First-principles data

Task: estimate the HSE06+rVV10 on r2SCAN+rVV10 geometries result for single tin adatom on suspended monolayer WSe2 (1H polytype) without defects (remark: not checked against measurements; assumes that the spin changes freely).
Answer: barrier to cross the sheet from its landing position 4.57 eV

Q: What does B2GP-PLYP-D3(BJ)//ωB97X-D3(BJ) give for the gas-phase dissociative ionization e⁻ + SiBr(OMe)3 → SiBr(OMe)2⁺ + OCH3 + 2 e⁻ (remark: not checked against measurements)?
A: The thermochemical onset at 0 K is 11.72 eV.

Q: What does harmonic transition-state theory on RPBE//rev-vdW-DF2 give for N2* ⟶ 2 N* on NbSi2(10-12) with Si termination (remark: the surface itself rearranges)?
A: The log10 of the site-normalized backward rate constant in s⁻¹ at unit coverages, 300 °C is -8.7.

Q: What does PBE0-D3(BJ)/SMD//B3LYP-D4 give for the aqueous reaction HF + Si(OH)3(OBF(OH)) → BF2(OH) + Si(OH)4 (undissociated molecules at 1 mol/L in pure water, no explicit solvent) (remark: ωB97M-V favors borates' fluorination far too much, to judge by measurements; the continuum hydrates HF too weakly)?
A: The ΔrG(25 °C) is -17.0 kJ mol⁻¹.

Q: What does r2SCAN-D4//PBE0-D3(BJ) give for the gas-phase reaction [GaCl2(OAc)]2 → 2 GaCl2(OAc) (remark: not checked against measurements)?
A: The ΔH_diss at 298 K is 105.6 kJ mol⁻¹.

Task: estimate the optB88-vdW//rev-vdW-DF2 result for C2H6(ads) on Mo(111) (remark: the same calculation in rev-vdW-DF2 missed its lab check).
Answer: energy of adsorption (negative = exothermic) -0.33 eV and formation energy w.r.t. CH4(g) + H2(g) 0.38 eV

Task: estimate the ωB97M-V//ωB97X-D3(BJ) result for the gas-phase dissociative ionization e⁻ + GaMe2(NMe3) → GaMe2 + NMe3⁺ + 2 e⁻ (remark: not checked against measurements).
Answer: thermochemical onset at 0 K 8.45 eV

Q: What does r2SCAN ΔSCF on HSE06 geometries give for a Ga atom (bonded to 4 O at 1.88 to 2.13 Å and 1 N at 1.95 Å; bonded to the added N; 1.1 Å into the amorphous InGaZnO4 from the interface) at an O vacancy with added N (charge 0; spin moment 1 μB; 0.6 Å into the amorphous InGaZnO4 from the interface) in a stack of a-Al2O3/a-InGaZnO4 stack (remark: atoms' shifts narrowly missed their lab check; one small model of the interface; the mean of any spin-split line)?
A: The Ga 2p XPS peak shift toward higher binding energy from the average position inside the amorphous InGaZnO4 before the defect is introduced is -0.03 eV.

Task: estimate the ωB97M-V//ωB97X-D3(BJ) result for the gas-phase dissociation RuCpH(CO)2⁺ → RuCp(CO)2 + H⁺ (remark: not checked against measurements).
Answer: ΔE of dissociation at 0 K 8.89 eV

Q: What does r2SCAN-D4//PBE0-D3(BJ) give for the gas-phase reaction Mo(PhEt)(CO)3 → Mo(CO)3 + PhEt (PhEt: ethylbenzene) (remark: not checked against measurements)?
A: The enthalpy of bond dissociation at 298 K is 253.2 kJ mol⁻¹.

Task: estimate the r2SCAN + Landauer transport result for the fcc Cu(111)/bcc Ta(110)/fcc Cu(111) sandwich with 7 atomic layers of Ta (bottom-to-top order, 14:10:14 commensurate interface supercell (surface cells per layer), max. strain 2.1%, layer-to-layer twist of close-packed rows 9°, then 9°, top and bottom electrodes aligned) (remark: this method missed its lab check on sharp joins of pure metals; an idealized interface).
Answer: RA 1.42 fΩ m², mean electron reflection probability 61.3 % and Landauer–Büttiker conductance per unit area 0.4321 ×10¹⁵ S/m²

Q: What does transition-state theory on ωB97M-V//r2SCAN+rVV10 give for the reaction O-[C3H9Si]* + SiH(NMe2)3 → O-SiH(NMe2)2* + [C3H9Si]NMe2 (SiH(NMe2)3 = tris(dimethylamino)silane) at a full inhibitor layer of (dimethylamino)trimethylsilane (bound by SiMe3(NMe2) + H* → SiC3H9* + C2H7N; 2.8 per nm²), less one molecule per cell, on amorphous SiO2 with 4.1 OH per nm² (1.45 nm² cell, gas at 10 Pa) (remark: not checked against measurements; one patch of a glass that a learned potential made; the slab has a lower form; with estimated vibrations)?
A: The log10 of net reaction events per site per second at 150 °C, disregarding competing reactions is -21.3, the log10 of net reaction events per site per second at 250 °C, disregarding competing reactions is -17.8 and the log10 of net reaction events per site per second at 350 °C, disregarding competing reactions is -15.4.

Task: estimate the ωB97M-V//ωB97X-D3(BJ) result for gaseous CuI (name: copper monoiodide) (remark: not checked against measurements; includes a large, rough spin-orbit shift).
Answer: IE_ad 8.75 eV

Q: What does r2SCAN + Landauer transport give for substitutional S on the Ru site of the Σ9(221)[1-10] symmetric tilt grain boundary in CsCl-type RuAl (solute coverage 3.75 atoms/nm²) (remark: this method missed its lab check on pure metals' clean boundaries; the solute changed the boundary's structure; may not be converged)?
A: The ΔRA relative to the clean boundary is 0.878 fΩ m², the RA is 1.73 fΩ m², the mean electron reflection probability is 70.4 % and the Landauer–Büttiker conductance per unit area is 0.4074 ×10¹⁵ S/m².

Q: What does harmonic transition-state theory on RPBE//rev-vdW-DF2 give for the reaction TiF* + H* → Ti* + HF* on Al-terminated γ-TiAl(110) (remark: the saddle is only one stage's, and another may be higher; DFT didn't follow the whole path)?
A: The log10 of the site-normalized backward rate constant in s⁻¹ at unit coverages, 300 °C is 12.0.

Task: estimate the TASK result for O_i point defect near the interface of a-SiO2 on a-InGaZnO4 (2.9 Å into the amorphous InGaZnO4 from interface 2, bonded to 2 O + 1 Zn at charge +2, bonded to 1 In + 1 Si + 2 Zn at charge -2) (remark: one site in one model; its depth differs with its charge; the same calculation in HSE06 missed its lab check).
Answer: defect effective U parameter centered on charge state +1 0.77 eV and defect effective U parameter centered on charge state 0 0.81 eV